First-principles data

Compound  Symmetry  System  Functional  Remark  Result  observed
monoclinic C1 La6 O5  C2/m, #12  -  r2SCAN meta-GGA  -  lattice constant a 6.379 Å; lattice constant b 11.06 Å; lattice constant c 6.394 Å  -
tetragonal Ca1 Ge3 Rh1  I4mm, #107  Zr replacing Ca (Zr(Ca)), 1 in 5  r2SCAN meta-GGA  -  lattice constant a 4.334 Å; lattice constant c 10.12 Å; mean distance from the doped site to its 17 nearest neighbours 3.330 Å; change in volume per atom -1.498 %  -
monoclinic Mn1 Pt1 Se4  C2/m, #12  -  r²SCAN+rVV10  not the ground state  lattice constant a 12.58 Å; lattice constant b 3.668 Å; lattice constant c 6.322 Å  -
KNaZnO2  C2/c  -  HSE06 hybrid DFT  -  lattice constant a 7.010 Å; lattice constant b 9.690 Å; lattice constant c 5.521 Å; β of the conventional cell 126.2 °  -
rhombohedral K1 O8 S2 V1  R3̄, #148  -  GGA-PBEsol  -  lattice constant a 4.792 Å; lattice constant c 24.21 Å  a = 4.781, c = 23.545 Å (single crystal, 143 K)
Zr3Ti2Ag  P4/mmm  -  GGA-PBEsol  -  lattice constant a 3.064 Å; lattice constant c 12.41 Å; density 6.803 g/cm³; mean distance to the nearest neighbour 2.976 Å; mean distance from Ti to its 12 nearest neighbours 3.009 Å  -
tetragonal Co1 Ge4 La2 Pd3  P4mm, #99  Sr replacing La (Sr(La)) (18-fold site), 1 in 8  r2SCAN meta-GGA  -  lattice constant a 4.342 Å; lattice constant c 9.919 Å; mean distance from the doped site to its 18 nearest neighbours 3.317 Å; change in volume per atom 0.098 %  -
cubic Ag3 Pt1  Pm3̄m, #221  -  r2SCAN meta-GGA  -  lattice constant a 4.052 Å  -
L12 VRh₃  -  Au replacing Rh (Au(Rh)), 1 in 24  r2SCAN meta-GGA  -  lattice constant a 3.784 Å; mean distance from the doped site to its 12 nearest neighbours 2.721 Å; change in volume per atom 0.798 %  -
orthorhombic Al1 Rb1 S2  Ama2, #40  -  HSE06 hybrid DFT  -  lattice constant a 5.811 Å; lattice constant b 12.43 Å; lattice constant c 7.182 Å; density 2.261 g/cm³; mean distance to the nearest neighbour 2.527 Å; mean distance from S to its 2 nearest neighbours 2.251 Å  -
AuI  Fddd  -  r²SCAN+rVV10  -  lattice constant a 8.919 Å; lattice constant b 9.550 Å; lattice constant c 12.84 Å  -
tetragonal Be1 Se2 Zn1  P4̄m2, #115  -  r2SCAN meta-GGA  -  lattice constant a 3.812 Å; lattice constant c 5.468 Å  -
wolframite-type ScTaO₄  -  Lu replacing Ta (Lu(Ta)), 1 in 4  r2SCAN meta-GGA  -  lattice constant a 4.812 Å; lattice constant b 5.769 Å; lattice constant c 5.218 Å; mean distance from the doped site to its 6 nearest neighbours 2.175 Å; change in volume per atom 3.679 %  -
Cl4 O1 Ru1 Tl1  -  Se replacing Cl (Se(Cl)) in a sheet, 1 in 16  GGA-PBEsol  -  lattice constant a 3.647 Å; lattice constant b 6.978 Å; height between the outermost atoms 3.675 Å; mean distance from the doped site to its nearest neighbour 2.398 Å; change in area per atom -1.078 %  -
trigonal Cd2 Hg1 Mg3 S6  P3m1, #156  Ga replacing Hg (Ga(Hg)), 1 in 4  r2SCAN meta-GGA  -  lattice constant a 4.100 Å; lattice constant c 19.83 Å; mean distance from the doped site to its 4 nearest neighbours 2.323 Å; change in volume per atom -0.350 %  -
Zn2SeTe  P1  P substituting for Se (site 1 of 2), 1 in 8  r2SCAN meta-GGA  -  lattice constant a 4.129 Å; lattice constant b 7.208 Å; lattice constant c 7.205 Å; mean distance from the doped site to its 4 nearest neighbours 2.309 Å; change in volume per atom -1.012 %  -
tetragonal Mo1 N1 Ti1  I4₁md, #109  -  r2SCAN meta-GGA  -  lattice constant a 4.233 Å; lattice constant c 8.043 Å; density 7.273 g/cm³; mean distance to the nearest neighbour 2.068 Å; shortest distance between two atoms 2.059 Å  -
MgPt5Ga  P4/mmm  -  r2SCAN meta-GGA  -  lattice constant a 3.917 Å; lattice constant c 7.257 Å  -
ZrNi2Si2  P4/nmm  -  r2SCAN meta-GGA  -  lattice constant a 3.817 Å; lattice constant c 9.265 Å  -
Na2PdH4  I4/mmm  -  r2SCAN meta-GGA  -  lattice constant a 5.273 Å; lattice constant c 6.515 Å  -
tetragonal C2 Ge3 Si3 Sn2  I4̄m2, #119  -  r2SCAN meta-GGA  -  lattice constant a 3.754 Å; lattice constant c 26.52 Å  -
orthorhombic As2 Ni1 Rb2  Cmcm, #63  -  GGA-PBEsol  -  lattice constant a 6.773 Å; lattice constant b 14.16 Å; lattice constant c 5.855 Å; density 4.490 g/cm³; mean distance to the nearest neighbour 2.746 Å; shortest distance between two atoms 2.335 Å  -
Zr4PN2  Cmcm  -  r2SCAN meta-GGA  -  lattice constant a 3.398 Å; lattice constant b 10.86 Å; lattice constant c 11.40 Å  -
monoclinic Mo4 S6 Se4 Ta1  Cm, #8  I replacing Se (I(Se)) (site 2 of 4), 1 in 8  r²SCAN+D3(BJ)  -  lattice constant a 12.72 Å; lattice constant b 3.276 Å; lattice constant c 14.89 Å; mean distance from the doped site to its 3 nearest neighbours 2.723 Å; change in volume per atom 2.035 %  -